Within ωB97M-V/SMD//B3LYP-D4, the transition state in the aqueous cleavage of the Ge-Ge bond of Ge(GeH3)3-GeH3 (a cluster model of germanium) by HF (3 further explicit waters, etchant at 1 mol/L, direct path with no adduct; at this point: Ge-F forms, Ge-Ge breaks and 4 H transfers) is found to have a Wiberg bond index of the Ge–Ge bond to the leaving group of 0.07, an IAO-derived charge of the germanium center of 0.43 e, a q<sub>IAO</sub>(leaving Ge) of -0.24 e and a Wiberg bond index of the forming Ge–F bond of 0.51.
Within transition-state theory on optB88-vdW//r2SCAN+rVV10, tricarbonyl(trimethylenemethane)ruthenium adsorbed on a full inhibitor layer of ethanol (bound by EtOH → C2H5O* + ½ H2; 6.7 per nm²) on clean W(110) surface (surface cell area 1.48 nm²) (remark: not checked against measurements; with estimated vibrations) is found to have a log10 k<sub>des</sub> (k<sub>des</sub> in s⁻¹) for desorption of the intact molecule at 150 °C of 12.6.
a free-standing (010) film of 6 cation layers cut from monoclinic (P21/c) HfO2 (with 1 HF taken up on each face per 26 Å² cell) was studied in r2SCAN+rVV10 (remark: not checked against measurements; sensitive to the arrangement of H), where its abs(E<sub>vac</sub>(top face) − E<sub>vac</sub>(bottom face)) equals 0.00 eV and its ΔIP vs. bare film (bulk VBM reference, mean of both surfaces) equals -0.40 eV.
Within PBE0-D3(BJ)//ωB97X-D3(BJ), the gas-phase dissociative ionization e⁻ + CH2=CHCN → C2H3⁺ + CN + 2 e⁻ (parent molecule: acrylonitrile) is found to have a thermochemical onset at 0 K of 14.50 eV.
AlMe2Cl on the (100) face of bare TiN (molecularly adsorbed at 0.86 per nm²) was studied in RPA@PBEsol//r2SCAN+rVV10 (remark: not checked against measurements; counts from the monomer, though the vapour can be largely dimers), where its adsorption energy, defined as E(adsorbate/surface) − E(surface) − E(free adsorbate) equals -2.05 eV.
Y on Ta's site at the coherent twin boundary on (112) in Ta (Im-3m) (after sliding sideways from the ideal structure) was studied in r²SCAN, where its Bader charge of Y at the site nearest the fault plane equals 1.17 e, its shortest interatomic distance from Y at the site adjacent to the fault plane (closest site) equals 2.908 Å, its net atomic charge of Y from Bader analysis, far from the fault equals 1.17 e, its shortest bond length of Y in the bulk-like region away from the fault equals 2.966 Å and its relaxation volume at a bulk-like site far from the fault plane equals 8.4 Å³.
Within r2SCAN+rVV10, the reaction Si3H8(g) → Si2H5* + SiH3* (dissociative adsorption) at two neighbouring rebonded atoms at a step's foot (bare Si and bare Si) on otherwise H-covered Si(001)-2×1 with rebonded SB steps (4.73 nm² cell) (remark: not checked against measurements) is found to have a reactant adsorption energy (negative if bound) of -0.53 eV and a ΔE<sub>rxn</sub> from the separated reactants to the product of -2.81 eV.
Within rev-vdW-DF2, ClF<sub>3</sub> adsorbed on the clean Co(0001) surface (coverage 1.19 per nm², reacted: split into Cl (on Co) and 3 × F (on Co), 3 Cl-F bonds opened) (remark: the same calculation in r2SCAN+rVV10 missed its lab check) is found to have a reactive chemisorption energy, gas-phase reference (negative = exothermic) of -9.43 eV.
The reaction O-H* + O-SiCl3* → (O)2SiCl2* + HCl (later ligand exchange; following O-H* + SiCl4 → O-SiCl3* + HCl; the grafted Si is bonded to one O of the surface) on amorphous SiO2 with 4.1 OH per nm² (1.45 nm² cell) was studied in RPBE//r2SCAN+rVV10 (remark: not checked against measurements; one patch of a glass that a learned potential made), where its net reaction energy to the desorbed, separated products equals 0.17 eV, its reaction energy ΔE before by-product desorption, products adsorbed equals 0.11 eV and its energy of desorption of the gaseous product equals 0.06 eV.
An O atom (neighbours Zn at 1.86 Å (which has 4 O), Zn at 1.91 Å (4 O), Zn at 1.98 Å (4 O); 3.08 Å from the defect) at an O vacancy holding one H (charge +1; as H on metal; the missing O was bonded to 1 In and 3 Zn; nearest metals Zn at 1.9 Å, In at 2.1 Å, Zn at 2.3 Å, Zn at 2.8 Å and Zn at 3.2 Å) in amorphous In-Zn oxide (In:Zn = 1:3) was studied in HSE06 ΔSCF on r2SCAN geometries (remark: not checked against measurements; a learned potential made the glass; without the cell's charged background, about 0.2 eV higher per unit of positive charge), where its O 1s XPS binding energy shift vs. the mean over O atoms in the defect-free film equals -0.50 eV.
Within B2GP-PLYP-D3(BJ)//ωB97X-D3(BJ), the gas-phase dissociative electron attachment e⁻ + RhBr → Rh⁻ + Br (remark: not checked against measurements; includes a large, rough spin-orbit shift; an atom's spin-orbit lowering may be too small) is found to have a thermochemical onset at 0 K of 2.09 eV.
the gas-phase dissociative electron attachment e⁻ + Ru(CO)3(NMe3) → Ru(CO)3⁻ + NMe3 was studied in PBE0-D3(BJ)//ωB97X-D3(BJ) (remark: not checked against measurements), where its thermochemical onset at 0 K equals -0.25 eV.
Sb at the Ga position (Sb<sub>Ga</sub>) in Ga1 In1 O4 Zn1 (P2/m, no. 10) (cation-ordered structure, lowest-energy configuration for each charge state) was studied in DD-r2SCAN (remark: not checked against measurements), where its P<sub>min</sub> (q = +2, E<sub>F</sub> at VBM), lowest principal value of the elastic dipole tensor P<sub>ij</sub> (P > 0 for expansion) equals 7.2 eV, its middle principal elastic dipole moment at charge +2, Fermi level at VBM (sign convention: positive expands the crystal) equals 11.1 eV and its most positive principal value of the elastic dipole tensor for charge state +2, Fermi level pinned at the VBM (positive for an expansive defect) equals 19.0 eV.
Within r2SCAN-D4//ωB97X-D3(BJ), the loss of Cl⁻ from SnCl<sub>2</sub>(OH)<sub>2</sub> on gas-phase electron attachment to leave neutral SnCl(OH)<sub>2</sub> (remark: not checked against measurements) is found to have a thermochemical onset at 0 K of -0.01 eV.
Au4 In6 Rb1 (P-6m2, no. 187) (crystal structure from r2SCAN) was studied in r2SCAN + Boltzmann transport with a constant mean free path (remark: this method missed its lab check), where its single-band carrier concentration at 295 K from the absolute value of the mean R<sub>H</sub> equals 1.59 ×10²² cm⁻³ and its ratio of Hall mobility to mean free path (in nm) at 295 K equals 2.24 cm²/(V s).
the solid-to-gas transition of Ga<sub>2</sub>I<sub>6</sub> (crystal of discrete molecules packed in P21/c, 2 f.u. in the primitive cell) was studied in rev-vdW-DF2 (remark: this method missed its lab check on differences between like compounds; this functional's sublimation energies depend on the pseudopotentials), where its E<sub>sub</sub> (no ZPE or thermal corrections) equals 130.5 kJ/mol, its Δ<sub>sub</sub>H at 298 K equals 125.6 kJ/mol, its energy required to separate the crystal into isolated molecules frozen at their crystal geometry equals 132.3 kJ/mol and its negative of the intramolecular strain energy in the crystal equals -1.8 kJ/mol.